* NbRu4Mo (C2/m, No. 12): PBEsol B0 282 GPa
* Al2Zr2Se3S3 (Pm), on the lattice of Sc2Zr2Se3S3: PBEsol B0 26 GPa
* Cs2AgAuSe2 (P-6m2): WC B0 34 GPa
* double perovskite barium nickel tungstate: SevenNet-l3i5 (machine-learned potential) B0 136 GPa
* KTlHg2Sb2 (P-3m1, No. 164): r2SCAN B0 24 GPa
* Ca3YTe4 (Cmmm, No. 65): PET-OMAD-S (machine-learned potential) B0 41 GPa
* Co2Ag (I4/mmm, No. 139): EAM (force field) B0 152 GPa
* La2Ru3CoAl4 (P-4m2, No. 115): PET-OMat-S (machine-learned potential) B0 98 GPa
* Nb3MoRu2 (P4/mmm): GAM B0 223 GPa
* ordered MnIr2Ga0.5Al0.5 (P4/mmm, No. 123): LDA B0 272 GPa
* CrCu4 (P-1, No. 2): PET-OMat-S (machine-learned potential) (remark: not the ground state) B0 120 GPa
* MgMnIrPt (F-43m, No. 216): r2SCAN (remark: not the ground state) B0 167 GPa
* LaRuCrSi2 (I-4m2): PET-OMat-S (machine-learned potential) B0 111 GPa
* TiPtIn (P-62m): MACE-MPA-0 (machine-learned potential) B0 142 GPa
* SnPb2Se3 (P-3m1, No. 164): MACE-MPA-0 (machine-learned potential) B0 45 GPa
* BaAu3Cu2 (P6/mmm), on the lattice of BaPt3Cu2: MACE-MPA-0 (machine-learned potential) B0 126 GPa